| compound | case | functional | remark | longest Ti-F bond length in the adsorbate [Å] |
|---|---|---|---|---|
| TiF$_4$* on Al$_3$Ti(110) (Al-terminated) with 15.0 F per nm² pre-adsorbed | supercell area of 1.4 nm² | rev-vdW-DF2 | the surface itself rearranges; an adsorbed state may be short-lived; the layer has a lower arrangement that the search missed; may include a further rebuilding of the surface | 1.77 |